compound  symmetry  system  theory  remark  result
the reaction Ta(N(CH3)2)2* → Ta(N(CH3)2)* + N(CH3)2* on Al-terminated Al3Ta(110) precovered with 17.2 Al per nm²  -  1.4 nm² cell  r2SCAN+rVV10//rev-vdW-DF2  the same calculation in rev-vdW-DF2 missed its lab check on clean surfaces' barriers; the surface itself rearranges; an adsorbed state may be short-lived; a lower path, on which other bonds change too, may exist  reverse activation barrier from the separately adsorbed products 1.21 eV
Fe on Ga's site with added H near the interface of Al2O3 on GaN(0001)  -  at a depth of 3.4 Å in GaN, measured from interface 1 between its Ga face (0001) and Al$_2$O$_3$  DFT-HSE06  one site in one model  net spin moment (charge state 0) 4 μB; largest Hirshfeld spin of one atom, on Fe (charge state 0) 3.50 μB
gaseous La(NHMe)3  -  name: tris(methylamido)lanthanum  ωB97M-V//ωB97X-D3(BJ)  not checked against measurements  vertical ionization energy 7.65 eV; adiabatic ionization energy (the cation is rearranged) 6.93 eV; adiabatic electron affinity 0.07 eV; anion vertical detachment energy 0.21 eV
ordered Hf$_{0.5}$Zr$_{0.5}$O$_2$  Pc  W$_{Hf}$-N$_{O}$ associate, polar orthorhombic phase, Hf and Zr in alternate (001) planes, charge -1, spin 1, on the O site with 2 Hf and 2 Zr at a mean 2.19 Å, about C1 symmetry, nucleus: O with 1 W at 2.06 Å, 1 Hf at 2.13 Å and 1 Zr at 2.14 Å, 2.06 Å from the atom with the most spin  DFT-HSE06  -  net p spin on the atom (in its PAW sphere) 0.012 electrons
reaction Ni(Me-amd)2* → Ni(Me-amd)* + Me-amd* on Al-terminated Ni2Al3(10-11)  -  Me-amd: N,N'-dimethylacetamidinate  optB88-vdW//rev-vdW-DF2  the same calculation in rev-vdW-DF2 missed its lab check; no saddle, as the path falls straight to the products  energy of the proposed path's top above the adsorbed reactant 0.08 eV; energy of the proposed path's top relative to the gas-phase reactant -5.47 eV
zincblende gallium(III) arsenide  -  Ti$_{Ga}$ center, charge -1, spin 1, about Td symmetry, nucleus: Ga with 4 As at 2.42 to 2.47 Å, 4.03 Å from the atom with the most spin, mean of 12 alike  DFT-HSE06  -  net spin on the atom (in its Voronoi cell) 0.011 electrons; net s spin on the atom (in its PAW sphere) 0.006 electrons; net p spin on the atom (in its PAW sphere) 0.005 electrons
SiH$_4$* on TaSi$_2$(10$\bar{1}$2) (Si-terminated) with 6.5 I per nm² pre-adsorbed  -  supercell area of 1.53 nm²  optB88-vdW//rev-vdW-DF2  the search may have missed a lower arrangement of the layer; a rough estimate, and no saddle; the path's top lies elsewhere  energy to press the molecule through the layer, relative to the gas 1.51 eV
cubic zinc-blende GaN with 12.5% of the cations substituted by Sr and 12.5% by Ge  -  no applied stress, one SQS realization with cell contents Ga$_{36}$Sr$_6$Ge$_6$N$_{48}$  HSE06 on r2SCAN+rVV10 geometries  this method missed its lab check  computed band gap (counting any defect levels) 1.91 eV
amorphous In-Ga-Zn oxide (In:Ga:Zn = 5:1:3)  -  In atom (bonded to 5 O at 2.06 to 2.22 Å), defect-free, quenched sample 6  LAK on r2SCAN geometries  such values missed their lab check, which had only other elements; a learned potential made the glass  quadrupole coupling C_Q of ¹¹⁵In -178 MHz
the third transition state in the aqueous cleavage of the Ti-N bond of Ti(NH2)3-NHTi(NH2)3 (a cluster model of a nitrogen-rich nitride of Ti) by HO2⁻ (keeping its O-O bond)  -  3 further explicit waters, etchant at 1 mol/L, a path on which the metal first binds the new group; at this point: H transfer  B3LYP-D4/C-PCM  -  Ti-N distance (bond to the leaving group) 2.136 Å; magnitude of the imaginary frequency 865 cm-1
clean AlN(10$\bar{1}$0)  -  N atom (in C8H24N4Ta; bonded to 2 C and Ta, and to Al of the surface; one of 2 alike) of reacted Ta(NMe2)5 (split into C8H24N4Ta (on Al and N) and C2H6N (on Al)), adsorbed at an areal density of 0.59/nm²  r2SCAN ΔSCF on r2SCAN+rVV10 geometries  its lab check passed, but had no case like this; other products may be lower  core-level N 1s binding energy (from the vacuum level of the adsorbate-free surface, calibrated to one measured line) 404.18 eV; core-level N 1s binding-energy shift (relative to the substrate's own line) 3.07 eV; initial-state part of the N 1s shift (relative to the substrate's own line) 2.67 eV; final-state (screening) part of the N 1s shift (relative to the substrate's own line) 0.40 eV
AlAs (space group F-43m) doped with Te to 1.4×10²¹ cm⁻³ (6.25% substitution of As)  -  regularly spaced neutral dopants, constrained to the pristine r2SCAN cell, no SO coupling  TASK on r2SCAN geometries  not checked against measurements  band velocity relative to the undoped band's (corrected for the array's band folding, at the Fermi surface) 1.04; spectral weight kept by the unfolded band (at the Fermi surface) 94 %; share of the band on Te (at the Fermi surface) 5.1 %; share of the band on the replaced atom before doping (at the Fermi surface) 2.4 %
diamond-cubic germanium  -  Li$_{i}$-Si$_{Ge}$ associate, at the measured lattice, charge +1, C2v symmetry, local vibrational mode: the highest of 6, shared by the defect's Si and Li  DFT-r2SCAN  -  harmonic wavenumber 389 cm-1; harmonic wavenumber (64-site cell, one k-point) 396 cm-1; harmonic wavenumber (⁶Li in place of ⁷Li at the defect's Li) 405 cm-1; harmonic wavenumber (³⁰Si in place of ²⁸Si at the defect's Si) 384 cm-1
aqueous transformation of the reactants H$_2$O$_2$ and Ga(OH)$_2$(OGaCl$_2$(H$_2$O))(H$_2$O) into the products GaCl$_2$(OOH)(H$_2$O) and Ga(OH)$_3$(H$_2$O)  -  undissociated species, c = 1 mol/L, pure H2O as implicit solvent only  LC-ωPBE-D3(BJ)/SMD//B3LYP-D4  checked against only a few measurements  Gibbs energy of reaction at 25 °C 58.4 kJ/mol
interstitial O near the interface of amorphous ZrO2 on amorphous Al2O3  -  5.1 Å into the amorphous Al2O3 from interface 2, bonded to 2 O at charge +2, bonded to 3 Al at charge -2, Fermi level at the VBM of amorphous ZrO2, against O2 molecules  DFT-r2SCAN  one site in one model; the defect moves or rebonds away from this site; not converged with the cell's size; not checked against measurements  formation energy (charge -2) 3.21 eV
3C-gallium(III) phosphide  -  Si$_{Ga}$-O$_{P}$ associate, charge 0, Cs symmetry, local vibrational mode: the 3rd highest of 6  DFT-r2SCAN  -  share of the mode's kinetic energy (on the defect's Si) 0.40; share of the mode's kinetic energy (on a P 2.27 Å from the defect's Si, the higher in share of 2 such) 0.22; share of the mode's kinetic energy (on a P 2.27 Å from the defect's Si, the lower in share of 2 such) 0.22; share of the mode's kinetic energy (on the defect's O) 0.07; share of the mode's kinetic energy (on a P 2.38 Å from the defect's Si) 0.03; angle of the motion from a ⟨100⟩ direction (for the defect's Si) 7 degrees
CCHCHCCO adsorbed on the Pt(111) surface  -  -  rev-vdW-DF2  -  shortest bond from adsorbate C to surface Pt 1.95 Å; longest C-C bond length within the adsorbate 1.47 Å; C-H bond length within the adsorbate 1.09 Å; C-O bond length within the adsorbate 1.20 Å
amorphous oxide of In and Zn in the atomic ratio 2:1  -  In atom (bonded to 6 O at 2.15 to 2.35 Å), defect-free, melt-quenched sample 5  LAK on r2SCAN geometries  such values missed their lab check, which had only other elements; a learned potential made the glass  quadrupole coupling C_Q of ¹¹⁵In -187 MHz
interstitial O near the interface of amorphous HfO2 on amorphous In2O3  -  2.3 Å into the amorphous In2O3 from interface 2, bonded to 1 In + 1 O at charge +2, bonded to 3 In at charge -2  DFT-HSE06  one site in one model; the glass itself may hold the carrier; the defect moves or rebonds away from this site; not converged with the cell's size; its depth differs with its charge; this method missed its lab check; includes rebonding  mass-weighted displacement ΔQ between the charge states (0/-2) 21.6 amu^½ Å
corundum (aluminium oxide)  -  O$_{i}$-Y$_{Al}$ associate, charge +2, spin 1, about C1 symmetry, nucleus: O with 3 Al at 1.80 to 1.89 Å and 1 Y at 2.21 Å, 2.16 Å from the atom with the most spin  DFT-HSE06  -  net p spin on the atom (in its PAW sphere) 0.192 electrons
amorphous oxide of Ga and Zn in the atomic ratio 1:2  -  O atom (bonded to 1 Ga and 2 Zn at 1.86 to 1.95 Å), defect-free, melt-quenched sample 4  r2SCAN with semicore states  such values missed their lab check; a learned potential made the glass  quadrupole coupling C_Q of ¹⁷O 4.32 MHz
product complex of the gas-phase protolysis Mo((CH3)3CN)2(N(CH3)2)2 + CH3OH → Mo((CH3)3CN)2(N(CH3)2)(CH3O) + HN(CH3)2  -  multiplicity = 1  ωB97X-D3(BJ)  -  Mo-N distance (bond that the reaction breaks) 2.48 Å; Mo-N Mayer bond order (bond that the reaction breaks) 0.33; H-O distance (bond that the reaction breaks) 3.54 Å; H-O Mayer bond order (bond that the reaction breaks) 0.00; Mo-O distance (bond that the reaction forms) 1.95 Å; Mo-O Mayer bond order (bond that the reaction forms) 0.78
an O vacancy in amorphous In-Ga oxide (In:Ga = 2:1)  -  180-atom sample no. 8  r2SCAN + transition-state theory  a learned potential made the glass; not checked against measurements  log10 of the diffusivity's Arrhenius prefactor in cm²/s (charge +2, 100 to 400 °C) -2.7
the gas-phase protolysis SiH(N(CH3)2)3 + CH3OH → SiH(N(CH3)2)2(OCH3) + HN(CH3)2  -  -  transition-state theory with Eckart tunneling on PW6B95-D3(BJ)//ωB97X-D3(BJ)  the same calculation in ωB97M-V missed its lab check on rates  log10 of the rate constant in cm³ molecule⁻¹ s⁻¹ (100 °C, high-pressure limit) -24.0; log10 of the rate constant in cm³ molecule⁻¹ s⁻¹ (200 °C, high-pressure limit) -22.1; log10 of the rate constant in cm³ molecule⁻¹ s⁻¹ (300 °C, high-pressure limit) -20.9; log10 of the rate constant in cm³ molecule⁻¹ s⁻¹ (400 °C, high-pressure limit) -19.9
amorphous HfO$_2$ with 6.7 F atoms/nm²  -  surface O atom (bonded to 3 Hf, and to Al of the adsorbate; 3.1 Å below the adsorbate-free surface's top heavy atom) beside intact adsorbed AlMe3, adsorbed at an areal density of 0.84/nm²  r2SCAN+rVV10  one small patch, and a learned potential made the glass; the surface is metastable, as it has a lower form  shortest bond length O-Hf 2.17 Å; longest bond length O-Hf 2.27 Å; bond length O-Al (to the adsorbate) 1.89 Å
bare Au(111) surface  -  ordered monolayer of the amine C4H11N (R-NH2 → RNH2*, R = butyl), 4.58 molecules/nm², 1 per cell  rev-vdW-DF2  this kind of calculation missed its lab check; such changes were mostly too negative; without the herringbone reconstruction  change in work function on coating -2.71 eV
clean (101)-oriented anatase-type TiO$_2$ surface  -  surface Ti atom (bonded to 5 O and H; 0.8 Å below the adsorbate-free surface's top heavy atom) beside intact adsorbed SiHMe3, adsorbed at an areal density of 0.86/nm²  PBEsol ΔSCF on r2SCAN+rVV10 geometries  its lab check passed, but had no case like this; its calibration, in a metal, may not carry over; less sure for a transition metal in a compound  core-level Ti 2p3/2 binding energy (from the vacuum level of the adsorbate-free surface, calibrated to one measured line) 462.86 eV
Hf$_2$Si$_2$O$_5$N$_2$ glass  -  reaction Hf-O + HCl → Hf-Cl + H-O of one molecule with one Hf-O bond, at one 2.04 Å bond picked for a low transition state, with the attacked Hf bonded to 2 N and 3 O, and the leaving O to 3 Hf at angles of 100° and 143° to the bond, in the product  r2SCAN+rVV10  a learned potential made the glass; the molecule splits at another bond first; the attacked bond doesn't fully break  Bader charge of the attacked Hf 2.54 e; Bader charge of the leaving O -1.34 e; Bader charge of the molecule's Cl -0.72 e; Bader charge of the transferred H 0.65 e
a-SiOCN (11 at.% H, Si$_{40}$O$_{40}$N$_{18}$C$_{10}$H$_{14}$ supercell)  -  reaction Si-N + CH3OH → Si-OCH3 + H-N of one molecule with one Si-N bond, product, representative 1.72 Å bond, attacked Si with 2 O + 2 N neighbours, leaving N with 3 Si neighbours at 122° and 127° to the bond  r2SCAN+rVV10  the glass is a bond-switching model; other bonds change too; the attacked bond doesn't fully break  Bader charge of the attacked Si 3.20 e; Bader charge of the leaving N -2.02 e; Bader charge of the molecule's O -1.43 e; Bader charge of the transferred H 0.48 e
gaseous Ni(vtms)(CO)3  -  name: tricarbonyl(vinyltrimethylsilane)nickel  ωB97X-D3(BJ)  -  Hirshfeld charge on the Ni atom -0.04 e; Hirshfeld charge on the vinyltrimethylsilane ligand 0.03 e; Hirshfeld charge on each carbonyl ligand 0.01 e
amorphous In-Ga oxide (In:Ga = 3:1)  -  In atom (bonded to 5 O; 3.48 Å from the defect) at interstitial H (charge -1; as H on metal; nearest metals In at 1.8 Å, In at 2.1 Å, In at 2.8 Å, In at 2.9 Å and In at 3.5 Å)  HSE06 on r2SCAN geometries  such values missed their lab check, which had only other elements; a learned potential made the glass; usually not the lowest form at this charge  quadrupole coupling C_Q of ¹¹⁵In 276 MHz
the reaction AlCl4* → AlCl3* + Cl* on Al/Cu-terminated θ-CuAl2(101)  -  -  rev-vdW-DF2  this method puts whole depositions too far uphill  reaction energy (each species adsorbed separately) -0.55 eV